Simulation summary

RPBE//r2SCAN+rVV10 gives the removal of one surface atom as SiH2(g) on Si(110), with one H on each top Si atom, after adsorbing 4.8 H per nm² (1.25 nm² cell) (remark: not checked against measurements; a rebuilt layer, which a real surface needn't reach; an upper bound) an energy cost of removal at the easiest site found, with any ligands abstracted from the surface of 2.19 eV.
r2SCAN+rVV10 predicts that the removal of one surface atom as AlCl(g) on Cl adsorbed on clean Al(110), coverage 13.3 nm⁻² (0.90 nm² cell) (remark: not checked against measurements; a rebuilt layer, which a real surface needn't reach; an upper bound) has an energy cost of removal at the easiest site found, with any ligands abstracted from the surface of 2.74 eV.